First-principles data

## Eu2GeO4 (I4/mmm)
r2SCAN+U, with Eu²⁺ and U = 5 eV results
position of the lowest unoccupied 4f level (r2SCAN+U): 12.8 eV
position of the highest occupied 4f level (r2SCAN+U): 2.3 eV

## Li2EuGeO4 (I-42m)
r2SCAN+U, with Eu²⁺ and U = 5 eV results
position of the lowest unoccupied 4f level (r2SCAN+U): 13.3 eV
position of the highest occupied 4f level (r2SCAN+U): 2.7 eV